According to r²SCAN, Cd2ZnBe2SSe4 (space group Cm) has a hole eff. mass (directional harmonic avg.) of 0.737 m0 and a formation energy referenced to the Imm2 phases of Be2Cd3SSe4 and Be2Zn3SSe4 of 6.289 meV/atom. At the LDA (VWN) level, SrBaSO (space group I-4m2) (remark: doubtful) shows a hole eff. mass (directional harmonic avg.) of 0.681 m0. According to GGA-PBEsol, Hg2Ag4SiGeS8 (space group Pm) has a hole eff. mass (directional harmonic avg.) of 0.408 m0, an optical transition energy (median) of 4.338 eV and a formation energy referenced to the Pmn21 phases of Ag2HgSiS4 and Ag2HgGeS4 of 0.514 meV/atom. At the GGA-PBEsol level, LiLuTe2 (space group P-3m1) shows a hole eff. mass (directional harmonic avg.) of 0.276 m0, a Hill-averaged shear modulus G_H of 26.06 GPa, a Young's modulus E in the Hill approximation of 63.05 GPa, a stiffness matrix element C11 of 77.89 GPa and a stiffness matrix element C12 of 24.51 GPa. According to r²SCAN, K3RbTe2Br8I4 (space group Pm) has a hole eff. mass (directional harmonic avg.) of 1.243 m0 and a formation energy referenced to the C2/m phases of K2TeBr4I2 and Rb2TeBr4I2 of 1.012 meV/atom. According to r2SCAN+rVV10, a nanosheet of SnZrSe4 (space group P2_1/m) (layer number N = 1) has a hole eff. mass (directional harmonic avg.) of 0.284 m0. According to GGA-PBEsol, Al2SiS (space group I-42d) has a hole eff. mass (directional harmonic avg.) of 0.584 m0, a Hill-averaged shear modulus G_H of 33.01 GPa, a Young's modulus E in the Hill approximation of 85.44 GPa, a stiffness matrix element C11 of 95.68 GPa, a stiffness matrix element C12 of 58.44 GPa and a stiffness matrix element C13 of 52.71 GPa. According to HLE17, Cd5ZnSe3S3 (space group Pm) has a hole eff. mass (directional harmonic avg.) of 0.461 m0. At the HSE06 level, CdMgS2 (space group Cm) shows a hole eff. mass (directional harmonic avg.) of 0.613 m0. At the GGA-PBEsol level, Ag2SiSeTe2 (space group Cmc21) (remark: doubtful: the gap is so narrow that the bands may be inverted) shows a hole eff. mass (directional harmonic avg.) of 0.482 m0. According to MGGAC, WSTe (space group R3m) has a hole eff. mass (directional harmonic avg.) of 0.778 m0. At the r2SCAN+SOC level, Ba2Bi2S5 (space group C2/m) shows a hole eff. mass (directional harmonic avg.) of 0.326 m0. At the rSCAN level, BiGaO3 (space group Cm) shows a hole eff. mass (directional harmonic avg.) of 1.022 m0. According to HSE06, MoInO4 (space group Cmmm) has a hole eff. mass (directional harmonic avg.) of 1.402 m0 and a maximum site-projected spin moment of 0.632 μ_B. At the r2SCAN+rVV10 level, LuTaO4 (space group C2/m) (remark: doubtful) shows a hole eff. mass (directional harmonic avg.) of 5.544 m0. According to GGA-PBEsol, In2BaTe4 (space group P4/nbm) has a hole eff. mass (directional harmonic avg.) of 0.271 m0, a Hill-averaged shear modulus G_H of 12.96 GPa, a Young's modulus E in the Hill approximation of 32.68 GPa, a stiffness matrix element C11 of 36.55 GPa and a stiffness matrix element C12 of 14.01 GPa.